First-principles data

SnHg6S3Te4 in Cm
functional: GGA-PBEsol
remark: doubtful: a label or description may not fit the structure that was computed
average first-shell bond length around the Hg site: 2.632 angstrom

trigonal barium bismuth oxide (BaBi₂O₆) in #162
functional: DFT-LDA
ΔHf: -1.61 eV atom⁻¹

triclinic Rb₂SeSO₅ in #1
functional: HSE
ΔHf: -1.40 eV atom⁻¹

trigonal ordered Sn₀.₂₅Ge₀.₁₂₅Si₀.₆₂₅ in #156
functional: PET-OMat-S (machine-learned potential)
K0: 64 GPa

tetragonal AgGaZn₅ intermetallic in #123
functional: rev-vdW-DF2
remark: doubtful
electronic density of states near the Fermi level (within about 0.2 eV): 0.305 states/eV per atom

orthorhombic diphosphorus trisulfide in #62
functional: SCAN+rVV10
directionally averaged hole effective mass (harmonic mean): 0.644 m0

Ga2AlBN4 in R3m
functional: AM05
electron effective mass m*: 0.41 m0

trigonal W₃TaSi₂C₆ in #156
functional: HSE
theoretical Eg: 0.00 eV

RaPdI6 in R-3m
functional: r²SCAN
electronic density of states near the Fermi level (within about 0.2 eV): 0.253 states/eV per atom

LaTiO in P4/nmm
functional: LAK
net magnetization: 0.32 Bohr magnetons per atom

orthorhombic VZn₃ intermetallic in #69
functional: AM05
electronic density of states near the Fermi level (within about 0.4 eV): 0.742 states/eV per atom
electron spin polarization in an energy window around EF: 56.77 %
maximum spin magnetic moment on a single atom: 1.939 μB

trigonal barium magnesium copper arsenide (Ba₃Mg₂Cu₂As₄) in #164
functional: GGA-PBEsol
K0: 54 GPa

rhombohedral RbBrF₂ in #166
functional: AFQMC
cohesion energy: 2.786 eV atom⁻¹

orthorhombic strontium lead hafnium oxide (SrPbHf₂O₆) in #44
functional: HSE
theoretical Eg: 4.62 eV

monoclinic yttrium indium nitride (Y₅InN₆) in #10, +2.4% equibiaxial strain in (010), other strain components zero
functional: r2SCAN+D3(BJ)
theoretical direct gap Eg,dir: 1.039 eV

BaCu2O3 in Cmmm
functional: r2SCAN-L
average volume per atom: 15.0 Å³/atom